Task: estimate the r2SCAN ΔSCF result for an O atom (neighbours Zn at 2.00 Å (which has 4 O), In at 2.14 Å (5 O), In at 2.19 Å (5 O), In at 2.23 Å (7 O)) in amorphous In-Zn-O with In:Zn = 5:1 (defect-free, melt-quenched sample 3) (remark: not checked against measurements; a learned potential made the glass).
Answer: core-level O 1s binding-energy shift (relative to its element's mean in the defect-free film) -0.11 eV

Task: estimate the HSE06 ΔSCF on r2SCAN geometries result for an O atom (of a hydroxyl; neighbours Ga at 1.99 Å (which has 5 O), In at 2.25 Å (6 O), In at 2.28 Å (6 O); H at 1.008 Å; 1.01 Å from the defect) at interstitial H (charge +1; as a hydroxyl; nearest metals In at 2.6 Å, In at 2.6 Å, Ga at 2.6 Å, Ga at 2.7 Å and In at 3.0 Å) in amorphous In-Ga-Zn-O (In:Ga:Zn = 3:2:1) (remark: a learned potential made the glass; without the cell's charged background, about 0.2 eV higher per unit of positive charge).
Answer: core-level O 1s binding-energy shift (relative to its element's mean in the defect-free film) 1.38 eV

Task: estimate the PBEsol ΔSCF on r2SCAN geometries result for F on O's site next to La on Zr's site in ZrSiO4 in I41/amd (charge 0, atom: O with 1 Si at 1.60 Å, 1 Zr at 2.17 Å and 1 La at 2.31 Å, 2.3 Å from the defect) (remark: such values missed their lab check).
Answer: core-level O 1s binding-energy shift (relative to the perfect crystal) -0.36 eV

Q: What does PBEsol ΔSCF on r2SCAN+rVV10 geometries give for an O atom (in O3; bonded to O, and to Si of the surface) of reacted O3 (turned into CH3O3 (with CH3 from the slab, on Si)) on amorphous SiO2 terminated with 2.1 OSiMe3 and 2.1 OH per nm² (adsorbed at a surface density of 0.69 × 10¹⁴ per cm²) (remark: not checked against measurements; one small patch, and a learned potential made the glass; the surface is metastable, as it has a lower form; other products may be lower)?
A: The core-level O 1s binding-energy shift (relative to O bonded to O in gaseous O3) is -4.30 eV.

Task: estimate the HSE06 ΔSCF on r2SCAN geometries result for an O atom (neighbours Zn at 1.93 Å (which has 4 O), In at 2.10 Å (5 O), In at 2.16 Å (5 O); 2.26 Å from the defect) at an O vacancy holding one H (charge +1; as H on metal; the missing O was bonded to 2 In and 1 Ga; nearest metals Ga at 1.9 Å, In at 1.9 Å, In at 2.5 Å, Ga at 2.9 Å and Zn at 3.0 Å) in amorphous In-Ga-Zn-O (In:Ga:Zn = 2:3:1) (remark: not checked against measurements; a learned potential made the glass; without the cell's charged background, about 0.2 eV higher per unit of positive charge).
Answer: core-level O 1s binding-energy shift (relative to its element's mean in the defect-free film) 0.24 eV

Task: estimate the r2SCAN ΔSCF result for an O atom (neighbours In at 2.11 Å (which has 5 O), In at 2.12 Å (6 O), In at 2.13 Å (3 O); 2.67 Å from the defect) at an O vacancy holding one H (charge -1; as H on metal; the missing O was bonded to 2 In and 2 Zn; nearest metals Zn at 2.1 Å, In at 2.2 Å, In at 2.3 Å, Zn at 2.8 Å and Zn at 3.0 Å) in amorphous In-Zn-O with In:Zn = 1:3 (remark: not checked against measurements; a learned potential made the glass; it may ionize in a larger cell; metals trap two of the electrons, and in HSE06 such forms are almost never as stable as charge +1; without the cell's charged background, about 0.2 eV higher per unit of positive charge).
Answer: core-level O 1s binding-energy shift (relative to its element's mean in the defect-free film) -0.28 eV

Q: What does HSE06 ΔSCF on r2SCAN geometries give for an O atom (neighbours Zn at 2.01 Å (which has 4 O), In at 2.03 Å (4 O), In at 2.17 Å (6 O), In at 2.23 Å (6 O); 3.92 Å from the defect) at an O vacancy (charge +2; the missing O was bonded to 3 In and 1 Zn; nearest metals In at 2.3 Å, Zn at 2.4 Å, In at 2.7 Å, In at 2.8 Å and In at 3.0 Å) in amorphous In-Zn-O with In:Zn = 2:1 (remark: not checked against measurements; a learned potential made the glass; includes a lasting rearrangement of the glass; without the cell's charged background, about 0.2 eV higher per unit of positive charge)?
A: The core-level O 1s binding-energy shift (relative to its element's mean in the defect-free film) is 0.74 eV.

Task: estimate the r2SCAN ΔSCF result for a hydroxyl's O at interstitial H (charge -1; with two electrons trapped on metals) in amorphous In-Ga oxide (In:Ga = 1:2) (remark: a learned potential made the glass; without the cell's charged background, about 0.2 eV higher per unit of positive charge; some sites may ionize in a larger cell; some sites aren't minima in HSE06; most sites include a lasting rearrangement of the glass; most sites are probably less stable than at charge +1).
Answer: core-level O 1s binding-energy shift (relative to its element's mean in the defect-free film, mean over the 11 sites where it's bonded to 1 In and 1 Ga) 0.86 eV and core-level O 1s binding-energy shift (relative to its element's mean in the defect-free film, mean over the 7 sites where it's bonded to 1 In and 2 Ga) 1.07 eV

Task: estimate the r2SCAN ΔSCF result for a hydroxyl's O at interstitial H (charge -1; with two electrons trapped on metals) in amorphous In-Ga-Zn-O (In:Ga:Zn = 1:1:4) (remark: a learned potential made the glass; without the cell's charged background, about 0.2 eV higher per unit of positive charge; most sites may ionize in a larger cell; some sites aren't minima in HSE06; some sites include a lasting rearrangement of the glass; most sites are probably less stable than at charge +1).
Answer: core-level O 1s binding-energy shift (relative to its element's mean in the defect-free film, mean over 26 sites) 1.06 eV, core-level O 1s binding-energy shift (relative to its element's mean in the defect-free film, lowest of 26 sites) 0.25 eV, core-level O 1s binding-energy shift (relative to its element's mean in the defect-free film, highest of 26 sites) 2.29 eV, core-level O 1s binding-energy shift (relative to its element's mean in the defect-free film, mean over the 5 sites where it's bonded to 1 Ga and 2 Zn) 1.35 eV, core-level O 1s binding-energy shift (relative to its element's mean in the defect-free film, mean over the 3 sites where it's bonded to 1 In and 1 Zn) 0.66 eV and core-level O 1s binding-energy shift (relative to its element's mean in the defect-free film, mean over the 4 sites where it's bonded to 1 In and 2 Zn) 0.71 eV

Task: estimate the HSE06 ΔSCF on r2SCAN geometries result for an O atom (neighbours Ga at 1.88 Å (which has 4 O), Ga at 1.90 Å (5 O), Ga at 1.91 Å (4 O); 2.16 Å from the defect) at an O vacancy (charge +2; the missing O was bonded to 2 Ga and 1 Zn; nearest metals Ga at 2.1 Å, Ga at 2.5 Å, Zn at 2.6 Å, Ga at 2.9 Å and Ga at 3.3 Å) in amorphous Ga-Zn-O with Ga:Zn = 5:1 (remark: not checked against measurements; a learned potential made the glass; includes a lasting rearrangement of the glass; without the cell's charged background, about 0.2 eV higher per unit of positive charge).
Answer: core-level O 1s binding-energy shift (relative to its element's mean in the defect-free film) 0.91 eV

Task: estimate the LAK ΔSCF on r2SCAN geometries result for an O atom (neighbours Zn at 1.88 Å (which has 3 O), Ga at 1.94 Å (4 O), Zn at 2.13 Å (5 O), Zn at 2.15 Å (4 O); 2.12 Å from the defect) at an O vacancy (charge +2; the missing O was bonded to 4 Zn; nearest metals Zn at 1.9 Å, Zn at 2.0 Å, Zn at 2.3 Å, Zn at 2.4 Å and Ga at 2.9 Å) in amorphous Ga-Zn-O with Ga:Zn = 1:5 (remark: not checked against measurements; a learned potential made the glass; without the cell's charged background, about 0.2 eV higher per unit of positive charge).
Answer: core-level O 1s binding-energy shift (relative to its element's mean in the defect-free film) 0.58 eV

Task: estimate the r2SCAN ΔSCF result for an O atom (of a hydroxyl; neighbours In at 2.16 Å (which has 6 O), In at 2.27 Å (6 O), In at 2.32 Å (6 O); H at 0.991 Å; 0.99 Å from the defect) at interstitial H (charge -1; as a hydroxyl; nearest metals In at 2.5 Å, In at 2.7 Å, In at 2.7 Å, In at 2.7 Å and In at 2.8 Å) in amorphous In-Ga oxide (In:Ga = 2:1) (remark: a learned potential made the glass; metals trap two of the electrons, and in HSE06 such forms are almost never as stable as charge +1; includes a lasting rearrangement of the glass; without the cell's charged background, about 0.2 eV higher per unit of positive charge).
Answer: core-level O 1s binding-energy shift (relative to its element's mean in the defect-free film) 1.24 eV